formula & space group & case & theory & remark & result \\
\hline
amorphous In-Ga-Zn oxide (In:Ga:Zn = 2:3:1) & - & O atom (bonded to 1 In, 2 Ga and 1 Zn; 2.71 Å from the defect) at an O vacancy holding one H (charge -1; as H on metal; the missing O was bonded to 1 In and 2 Ga; nearest metals Ga at 1.7 Å, In at 1.8 Å, Ga at 2.1 Å, Ga at 3.0 Å and Ga at 3.5 Å) & r2SCAN meta-GGA & not checked against measurements; a learned potential made the glass; the structure isn't a minimum in HSE06; metals trap two of the electrons, and in HSE06 such forms are almost never as stable as charge +1; includes a lasting rearrangement of the glass; without the cell's charged background, about 0.2 eV higher per unit of positive charge; with the core hole its sign may differ & initial-state O 1s core-level binding energy shift relative to the O average in the defect-free film 0.54 eV; ΔE$_B$(O 1s, initial state) with respect to the same site in the defect-free cell 0.04 eV \\
amorphous HfO$_2$ with one added In atom & - & mean of per-cell minimum-energy sites & HSE06 on r²SCAN geometries & not checked against measurements; a learned potential made the glass; charge or spin leaves the guest in some cells & E(0/+) - E$_{VBM}$ 4.49 eV \\
silicon-rich hydrogenated amorphous silicon nitride (SiN:H) with 13% H (modelled as Si52N56H16) & - & reaction Si-N + HBr → Si-Br + H-N of one molecule with one Si-N bond, at one 1.75 Å bond picked as typical, with the attacked Si bonded to 1 H and 3 N, and the leaving N to 3 Si at angles of 108° and 133° to the bond & r²SCAN+rVV10 & this method missed its lab check on reaction energies; the glass is a bond-switching model & E(product) − E(empty glass) − E(free molecule) 0.43 eV \\
β-Ga2O3 & C2/m & Ca on Ga's site next to Cl on O's site, charge 0, on the Ga site with 6 O at 1.94 to 2.07 Å and the O site with 3 Ga at 1.84 to 1.94 Å, atom: Ca with 5 O at 2.12 to 2.30 Å and 1 Cl at 2.55 Å, part of the defect & r²SCAN ΔSCF & such values missed their lab check, which had only other elements & Ca 2p binding energy minus that of calcium substituting for gallium in charge state -1 0.56 eV; initial-state Ca 2p binding-energy shift with respect to the Ca_Ga defect with charge -1 0.64 eV; Ca 2p XPS shift due to final-state effects (referenced to calcium substituting for gallium in the -1 charge state) -0.08 eV \\
HfZrO$_4$ (hafnium zirconium oxide) & Pc & hydrogen–tantalum defect pair (H$_\text{i}$–Ta$_\text{Hf}$), polar o-phase, (001) planes stacked Hf/Zr/Hf/Zr, q = -2 & r2SCAN meta-GGA & such values missed their lab check & O 1s initial-state CLS (binding-energy scale, perfect-crystal reference) of one atom at a distance of 4.6 Å from the defect centre -0.41 eV \\
Nb$_4$N$_3$ (niobium nitride) & I4/mmm & interstitial gallium (Ga$_\text{i}$) & r2SCAN meta-GGA & not checked against measurements & Ga defect formation energy (reference: elemental bulk Ga) 3.89 eV \\
Ru & P6$_3$/mmc & silicon on a lattice site (SiRu), supercell, N$_{sites}$ = 96 & r2SCAN meta-GGA & - & Bader charge on Si 0.34 e; nearest Si–Ru separation 2.64 Å; offset Δr(Si) from the lattice site 0.00 Å; CN(Si) 12; relaxation volume ΔV$_{rel}$ -1.0 Å³; lowest eigenvalue of the elastic dipole tensor -2.7 eV \\
dissociative electron ionisation of an isolated PH$_2$(NiPr$_2$) molecule into PH(NiPr$_2$)⁺, atomic hydrogen and 2 outgoing electrons & - & - & PBE0-D3(BJ)//ωB97X-D3(BJ) & not checked against measurements & 0 K thermochemical threshold energy 9.39 eV \\